Simulation summary

[PBE] Y2Fe17C2 [C2/m]: largest single-site spin moment (m_max) = 2.610 Bohr magnetons
[PBEsol] RuPd2Co3Si3 [Amm2]: N(E) within ~0.2 eV of EF = 0.868 states/eV per atom, degree of spin polarisation around EF = -32.27 %, largest single-site spin moment (m_max) = 0.852 Bohr magnetons
[PBEsol] CrB-type nickel monoboride, +0.75% axial strain in the [001] direction: N(E) within ~0.2 eV of EF = 0.282 states/eV per atom, average Fermi velocity = 4.842 10⁵ m/s, ΔE vs. the undeformed cell = 0.371 meV per atom, stress along the uniaxial loading direction (positive for tension) = 2.088 GPa
[LDA (VWN)] Ru4Ge3Si [R3], biaxially strained by -1.5% in the (0001) plane (remark: doubtful: the gap is so narrow that the bands may be crossed or inverted): calculated direct band gap = 0.226 eV
[LDA] Heusler MnFe2Al [Fm-3m], on the lattice of MnFe2Si: average Fermi velocity = 1.154 10⁵ m/s, largest single-site spin moment (m_max) = 1.860 Bohr magnetons
[SevenNet-0+D3(BJ) (machine-learned potential)] Sc2GaAlO6 [R3]: heat of formation = -3.1 eV per atom
[PBE] Cs2MnFeS4 [Imm2] (remark: not the ground state): largest single-site spin moment (m_max) = 2.266 Bohr magnetons
[LDA] Mg2SnSiN4 [I-4], +1.6% uniaxial strain along [001], other dimensions held: calculated direct band gap = 2.200 eV